Computed values

Compound	Space group	Case	Functional	Remark	Result
Cu5Ru3Ti8	No. 99	-	r2SCAN meta-GGA	-	electronic DOS in a window of about ±0.4 eV centered on the Fermi energy 0.965 states/eV per atom
Al2C2Ta	No. 12	C2/m order	HSE12s	-	electronic DOS in a window of about ±0.4 eV centered on the Fermi energy 0.242 states/eV per atom
Ag2AuCu3Zn8	No. 6	-	OFR2	doubtful: the cell's symmetry or starting geometry may have kept it from a lower structure	electronic DOS in a window of about ±0.4 eV centered on the Fermi energy 0.247 states/eV per atom
Nb12As3P	Fm-3	-	GGA-PBEsol	doubtful: the average over energy may be far from the value at the Fermi level itself, and can even change the other way	electronic DOS in a window of about ±0.4 eV centered on the Fermi energy 0.653 states/eV per atom
Al3Ga2O8	No. 12	-1% uniaxial strain along [100]	SG4	-	electronic DOS in a window of about ±0.4 eV centered on the Fermi energy 0.386 states/eV per atom
spinel MgNi2O4	-	-	OFR2	-	electronic DOS in a window of about ±0.4 eV centered on the Fermi energy 0.481 states/eV per atom; spin polarization near EF 99.65 %; maximum local spin moment 0.831 μ_B
LaIrSbO6	P-31c	-	BLYP	-	electronic DOS in a window of about ±0.4 eV centered on the Fermi energy 0.495 states/eV per atom; spin polarization near EF -41.71 %; maximum local spin moment 0.596 μ_B
BaNbO8Sb2	No. 164	on the lattice of BaNbP2O8	MS-B86bl	-	electronic DOS in a window of about ±0.4 eV centered on the Fermi energy 0.239 states/eV per atom
Ti4CoNiAl5	Pm	-2% biaxial strain in the (010) plane	HISS	-	electronic DOS in a window of about ±0.4 eV centered on the Fermi energy 0.325 states/eV per atom; ⟨σ∥⟩ (tension positive) -6.175 GPa
Se8Zr5	No. 166	on the lattice of Zr5S8	r2SCAN meta-GGA	-	electronic DOS in a window of about ±0.4 eV centered on the Fermi energy 0.367 states/eV per atom
C3Y2	No. 220	+2.4% uniaxial strain along [001]	LAK	-	electronic DOS in a window of about ±0.4 eV centered on the Fermi energy 0.324 states/eV per atom
Al3CdIn4La4Mg4	No. 215	-	r2SCAN meta-GGA	-	electronic DOS in a window of about ±0.4 eV centered on the Fermi energy 0.475 states/eV per atom
Ti2CrCN2	Fmm2	at 12 GPa	HSE06 hybrid DFT	-	electronic DOS in a window of about ±0.4 eV centered on the Fermi energy 0.176 states/eV per atom; maximum local spin moment 2.358 μ_B
CoNb	No. 62	-	GGA-PBEsol	-	electronic DOS in a window of about ±0.4 eV centered on the Fermi energy 1.063 states/eV per atom; energy per atom referenced to the Pmma structure -7.15 meV/atom
N2O7Si	No. 176	-	mTASK	-	electronic DOS in a window of about ±0.4 eV centered on the Fermi energy 0.506 states/eV per atom
Ga	No. 166	-2.25% biaxial strain in the (0001) plane, other dimensions held	DFT-LDA	-	electronic DOS in a window of about ±0.4 eV centered on the Fermi energy 0.249 states/eV per atom